Computed values

Crystal & System & Functional & Remark & Thermochemical threshold at 0 K [eV] \\
\hline
dissociative attachment of a free electron to CHClBr (gas phase, products CHCl⁻ and Br) & - & r²SCAN-D4//ωB97X-D3(BJ) & not checked against measurements & 1.85 \\
gas-phase dissociative ionization e⁻ + Rh(acac)(cod) → Rh(acac) + cod⁺ + 2 e⁻ & acac: acetylacetonato, cod: 1,5-cyclooctadiene & ωB97M-V//ωB97X-D3(BJ) & not checked against measurements; a ground state's spin is unsure; spin-contaminated & 12.10 \\
gas-phase dissociative ionization e⁻ + BH3(py) → BH2(py)⁺ + H + 2 e⁻ & py: pyridine & r²SCAN-D4//ωB97X-D3(BJ) & not checked against measurements & 9.08 \\
the gas-phase dissociative ionization e⁻ + Ga(NH3) → Ga⁺ + NH3 + 2 e⁻ & - & r²SCAN-D4//ωB97X-D3(BJ) & not checked against measurements & 6.59 \\
gas-phase ion-pair formation e⁻ + In(CH2Ph)Cl2 → In(CH2Ph)Cl⁺ + Cl⁻ + e⁻ & - & r²SCAN-D4//ωB97X-D3(BJ) & not checked against measurements & 6.98 \\
loss of neutral SH on electron ionization of gas-phase La(SH) to leave La⁺ and 2 free electrons & - & B2GP-PLYP-D3(BJ)//ωB97X-D3(BJ) & not checked against measurements; an atom's spin-orbit lowering may be too small & 9.50 \\
the gas-phase dissociative ionization e⁻ + WOCl4(PMe3) → WOCl4 + PMe3⁺ + 2 e⁻ & - & ωB97M-V//ωB97X-D3(BJ) & not checked against measurements & 8.85 \\
gas-phase dissociative ionization e⁻ + AlMe3(AsH3) → AlMe2(AsH3)⁺ + CH3 + 2 e⁻ & - & B2GP-PLYP-D3(BJ)//ωB97X-D3(BJ) & not checked against measurements & 8.72 \\
the gas-phase ion-pair formation e⁻ + SnMe3(NHMe) → SnMe2(NHMe)⁺ + CH3⁻ + e⁻ & - & r²SCAN-D4//ωB97X-D3(BJ) & not checked against measurements & 8.78 \\
electron-induced loss of a singly charged fluorine cation from gas-phase GeFBr2 leaving neutral GeBr2 and 2 free electrons & - & r²SCAN-D4//ωB97X-D3(BJ) & not checked against measurements & 20.96 \\
gas-phase dissociative electron attachment e⁻ + Ti(MeCp)I3 → TiI3 + MeCp⁻ & - & PBE0-D3(BJ)//ωB97X-D3(BJ) & not checked against measurements & 1.77 \\
electron-induced loss of a singly charged bromine cation from gas-phase InBr2 leaving neutral InBr and 2 free electrons & - & ωB97M-V//ωB97X-D3(BJ) & not checked against measurements & 13.10 \\
gas-phase dissociative ionization e⁻ + Si(nPr)(OMe) → Si(OMe)⁺ + nPr + 2 e⁻ & - & B2GP-PLYP-D3(BJ)//ωB97X-D3(BJ) & not checked against measurements & 9.05 \\
gas-phase reaction e + Si(SiH3)F → SiH3⁺ + SiF + 2e & - & B2GP-PLYP-D3(BJ)//ωB97X-D3(BJ) & not checked against measurements & 10.36 \\
reaction ZnCl(OAc)(g) + e⁻ → ZnCl⁻(g) + OAc(g) & - & PBE0-D3(BJ)//ωB97X-D3(BJ) & not checked against measurements & 2.07 \\
the gas-phase dissociative electron attachment e⁻ + ZrF4(NCMe) → ZrF3(NCMe) + F⁻ & NCMe: acetonitrile & ωB97M-V//ωB97X-D3(BJ) & not checked against measurements & 3.41 \\